* SrLa2C6 [R-3m]: r²SCAN calculated band gap 0.0 eV
* tetragonal Zr6N5 [P4/mmm]: linear response in r2SCAN λ 1.26
* monoclinic MgHgAuAlO4 [P2/m]: r²SCAN calculated Kane energy at the minimum direct band gap 0.91 eV
* Cs6ZnTl6Ge6 [Pa-3]: HSE06 calculated smallest valence-to-conduction band separation at the same k-point 0.81 eV, calculated band gap including spin-orbit coupling 0.79 eV
* rhombohedral Sr3Cd2O5 [R-3m]: r²SCAN volume per atom 15 A^3/atom
* monoclinic Na2Mg2Al(PO4)3 [C2]: r²SCAN static relative permittivity 5
* zinc-blende MgS: GW (G0W0@r2SCAN) calculated band gap 5.6 eV
* hexagonal Sc3B4O(10-15) surface [P6_3/mmc]: r²SCAN surface formation energy 2.3 J m-2
* cubic Al4TeS8 [F-43m]: r²SCAN crystallographic density D_x 3.07 g cm⁻³, energy above the lowest-energy combination of other phases 130 meV per atom, cohesive energy (E_coh) 3.92 eV per atom
* hexagonal PtSe2 [P6_3/m], temperature: 300: Boltzmann equation in PET-MAD, on a structure that the potential relaxed and DFT didn't average phonon thermal conductivity at 300 K from Boltzmann transport with an ML potential 15.38 W/(m·K), highest principal lattice thermal conductivity at 300 K from the Peierls–Boltzmann equation with a machine-learned force field 32.14 W/(m·K), smallest eigenvalue of κ_lat (ML potential, phonon BTE, T = 300 K) 7.00 W/(m·K), highest-to-lowest directional ratio of lattice thermal conductivity κ_l at 300 K obtained by solving the BTE with a machine learning potential (MLP) 4.59, isotropic average of κ_l at 300 K in the absence of isotopic disorder (MLFF-based Boltzmann transport calculation) 15.97 W/(m·K), average fractional linewidth Γ/ω at T = 300 K from the phonon BTE with an ML potential 0.33 % [measured: PtSe2 (P-3m1): thermal conductivity = 39.3 W/(m K) (in the basal plane, 119 nm thick flake, from Eg mode, optothermal Raman)]
* IrGeAs [Pmn21]: HSE06 calculated smallest valence-to-conduction band separation at the same k-point 0.85 eV
* trigonal Sc3ZrTc8 [P3m1]: isotropic Eliashberg theory in r2SCAN superconducting transition temperature from isotropic Eliashberg theory 24.7 K
* YInTeSe [R3m]: r²SCAN crystallographic density D_x 5.42 g cm⁻³, energy above the lowest-energy combination of other phases 65 meV per atom, cohesive energy (E_coh) 4.16 eV per atom
* rhombohedral Sr3PbO4(10-11) surface [R3m]: r²SCAN surface formation energy 0.6 J m-2
* LiPt5Cu2Zn2H2 [P4/mmm]: PBEsol net magnetization 0.0 μ_B/atom
* monoclinic HfZrS6 [Pm]: HSE06 with spin-orbit coupling where it matters, over all directions average electron effective mass 0.71 m_0